Calculated properties

We ran r²SCAN+rVV10 with HSE06 band edges on a film of Ag2BaS2(0001) [P-3m1] on K3OI(100) [Pm-3m] and found that its valence band lineup (Ag2BaS2 measured from K3OI) is -0.48 eV and its conduction band lineup (Ag2BaS2 measured from K3OI) is -0.85 eV.

When a film of ZnSe(110) [F-43m] on AlGaAs2(100) [P-4m2] [zincblende (110)], fit 3 is calculated with r²SCAN+rVV10 with dielectric-dependent hybrid r²SCAN band edges (remark: this method missed its lab check), the valence band lineup (ZnSe measured from AlGaAs2) is -0.93 eV and the conduction band lineup (ZnSe measured from AlGaAs2) is -0.03 eV.

When a film of LaYO3(110) [Pnma] on CaMg2N2(0001) [P-3m1] is calculated with r²SCAN+rVV10 with HSE06 band edges, the valence band lineup (LaYO3 measured from CaMg2N2) is -2.02 eV and the conduction band lineup (LaYO3 measured from CaMg2N2) is 1.03 eV.

We ran r²SCAN+rVV10 on a film of ZnSnP2(110) [I-42d] on CuInSe2(110) [I-42d] (remark: not checked against measurements) and found that its valence band lineup (ZnSnP2 measured from CuInSe2) is -0.35 eV and its conduction band lineup (ZnSnP2 measured from CuInSe2) is 0.92 eV.

We ran r²SCAN+rVV10 with HSE06 band edges on a film of Al4CO4(010) [Cmc21] on Si3Ge(210) [P-4m2] [diamond structure (310)] and found that its valence band lineup (Al4CO4 measured from Si3Ge) is -3.51 eV and its conduction band lineup (Al4CO4 measured from Si3Ge) is 0.87 eV.

When a film of V2MoO8(010) [Cmm2] on Si(110) [Fd-3m] is calculated with r²SCAN+rVV10 with HSE06 band edges, the valence band lineup (V2MoO8 measured from Si) is -0.94 eV and the conduction band lineup (V2MoO8 measured from Si) is -0.11 eV.

When a film of ScAlCO(10-11) [R-3m] on ZnCN2(110) [I-42d] is calculated with r²SCAN+rVV10 with HSE06 band edges, the valence band lineup (ScAlCO measured from ZnCN2) is 2.30 eV and the conduction band lineup (ScAlCO measured from ZnCN2) is -1.45 eV.

When a film of CdSe(10-10) [P63mc] on Ag2BaGeS4(001) [I-42m] is calculated with r²SCAN+rVV10 with HSE06 band edges, the valence band lineup (CdSe measured from Ag2BaGeS4) is -0.33 eV and the conduction band lineup (CdSe measured from Ag2BaGeS4) is -0.50 eV.

When a film of Bi4Si3O12(100) [I-43d] on NiSi3P4(100) [I-42m] is calculated with r²SCAN+rVV10 with HSE06 band edges, the valence band lineup (Bi4Si3O12 measured from NiSi3P4) is -2.17 eV.

When a film of CuI(100) [F-43m] on CuAlTe2(001) [I-42d], fit 3 is calculated with r²SCAN+rVV10 (remark: not checked against measurements), the valence band lineup (CuI measured from CuAlTe2) is 0.27 eV and the conduction band lineup (CuI measured from CuAlTe2) is 0.24 eV.

When I-42d CdSnP2(100) on F-43m CuBr(100), fit 2 is calculated with r²SCAN+rVV10 with HSE06 band edges (remark: not checked against measurements), the valence band lineup (CdSnP2 measured from CuBr) is 0.67 eV and the conduction band lineup (CdSnP2 measured from CuBr) is -0.32 eV.

When Pnma GeSe(100) on P63mc BeO(10-10) is calculated with r²SCAN+rVV10 with HSE06 band edges, the valence band lineup (GeSe measured from BeO) is 3.37 eV and the conduction band lineup (GeSe measured from BeO) is -4.89 eV.

We ran r²SCAN+rVV10 with HSE06 band edges on a film of Sb2Se3(100) [Pnma] on Sr2Nb2O7(010) [Cmc21] and found that its valence band lineup (Sb2Se3 measured from Sr2Nb2O7) is 2.31 eV and its conduction band lineup (Sb2Se3 measured from Sr2Nb2O7) is -0.40 eV.

When a film of SnF4(001) [I4/mmm] on BaO2(001) [I4/mmm] is calculated with r²SCAN+rVV10 with HSE06 band edges, the valence band lineup (SnF4 measured from BaO2) is -4.05 eV and the conduction band lineup (SnF4 measured from BaO2) is -2.37 eV.

When a film of CuBr(110) [F-43m] on AlP(110) [F-43m] is calculated with r²SCAN+rVV10 with dielectric-dependent hybrid r²SCAN band edges (remark: not checked against measurements), the valence band lineup (CuBr measured from AlP) is -0.07 eV and the conduction band lineup (CuBr measured from AlP) is 0.05 eV.

When a film of SiO2(001) [P41212] on InGaN2(010) [Pmc21] [wurtzite (10-10)] is calculated with r²SCAN+rVV10 with HSE06 band edges, the valence band lineup (SiO2 measured from InGaN2) is -2.81 eV and the conduction band lineup (SiO2 measured from InGaN2) is 3.15 eV.

When a film of BaSnF6(01-12) [R-3] on BaAgP(10-12) [P63/mmc] is calculated with r²SCAN+rVV10 with HSE06 band edges, the valence band lineup (BaSnF6 measured from BaAgP) is -7.31 eV and the conduction band lineup (BaSnF6 measured from BaAgP) is -0.29 eV.

We ran r²SCAN+rVV10 with HSE06 band edges on a film of CuScO2(11-20) [P63/mmc] on BaSb2O6(10-12) [P-31m] and found that its valence band lineup (CuScO2 measured from BaSb2O6) is 3.20 eV and its conduction band lineup (CuScO2 measured from BaSb2O6) is 1.99 eV.

We ran r²SCAN+rVV10 with HSE06 band edges on a film of CaB2O4(001) [Pbcn] on InP(110) [F-43m] and found that its valence band lineup (CaB2O4 measured from InP) is -2.50 eV and its conduction band lineup (CaB2O4 measured from InP) is 3.34 eV.

When P-4m2 AlInP2(100) [zincblende (110)] on P63/mmc AgAlO2(10-10) is calculated with r²SCAN+rVV10 with HSE06 band edges, the valence band lineup (AlInP2 measured from AgAlO2) is 1.36 eV and the conduction band lineup (AlInP2 measured from AgAlO2) is 0.67 eV.

We ran r²SCAN+rVV10 with HSE06 band edges on a film of TeO3(10-11) [R-3c] on RuSi(100) [P213] and found that its valence band lineup (TeO3 measured from RuSi) is -3.01 eV and its conduction band lineup (TeO3 measured from RuSi) is -0.56 eV.

We ran r²SCAN+rVV10 with HSE06 band edges on P2/c Lu2WO6(001) on Fm-3m ZrO2(110) and found that its valence band lineup (Lu2WO6 measured from ZrO2) is -0.46 eV and its conduction band lineup (Lu2WO6 measured from ZrO2) is -0.72 eV.

We ran r²SCAN+rVV10 with HSE06 band edges on a film of TiO2(110) [P42/mnm] on RbIO3(11-20) [R3m] and found that its valence band lineup (TiO2 measured from RbIO3) is 0.20 eV and its conduction band lineup (TiO2 measured from RbIO3) is -0.02 eV.

We ran r²SCAN+rVV10 with HSE06 band edges on a film of Ga2AsP(100) [P-4m2] [zincblende (110)] on AlInP2(112) [P-4m2] [zincblende (110)], fit 3 (remark: not checked against measurements) and found that its valence band lineup (Ga2AsP measured from AlInP2) is 0.51 eV and its conduction band lineup (Ga2AsP measured from AlInP2) is 0.09 eV.